r²SCAN run on MgCu2P2O8 (P1, no. 1), neutral P-on-Cu antisite (P(Cu)) (site 2 of 2), 26-atom cell finished: average displacement of first-nearest-neighbor atoms away from the defect site = -0.041 Å, max. displacement of host atoms = 0.690 Å